Computed values

Crystal  Symmetry  Case  Method  Remark  ΔE_sub [eV]
tetragonal Sr2MgAg  P4/mmm  Zn(Mg) center, 1 out of 8  TM  doubtful: it includes the strain energy of another functional's geometry  0.07